According to SCAN, monoclinic Sc6As2PSb2Bi (C2/m, No. 12) (remark: doubtful: it includes the strain energy of another functional's geometry) has an enthalpy of formation of -1.26 eV/atom.